Calculated properties

A free-standing 1.1 nm thick (100) film of CuAl2 (space group I4/mcm) (11 atomic layers, both faces Al-terminated and cut 1.09 Å above the next Al layer, with 3.5 N atoms/nm² adsorbed in an ordered layer on the top face, 300 K, current along [001]) was studied in PBEsol on rescaled r²SCAN geometries (remark: not checked against measurements; partly reconstructed from the ideal cut), where its width-normalised ballistic conductance for a chemical potential shift of -0.2 eV equals 9.20 G₀/nm, its width-normalised ballistic conductance for a chemical potential shift of -0.1 eV equals 9.19 G₀/nm, its width-normalised ballistic conductance for a chemical potential shift of +0.1 eV equals 7.83 G₀/nm and its width-normalised ballistic conductance for a chemical potential shift of +0.2 eV equals 8.20 G₀/nm.